DFT results

Compound	System	Functional	Fe–C interatomic distance (central atom to ligand) [Å]	Fe-N internuclear distance [Å]	Angle C-Fe-C [°]	C–Fe–N angle [°]
gaseous Fe(CO)3(NH3)	name: amminetricarbonyliron	ωB97X-D3(BJ)	1.835	2.101	98	120
gaseous Fe(CO)2(NO)	name: dicarbonyl(nitrosyl)iron	ωB97X-D3(BJ)	1.897	1.722	114	123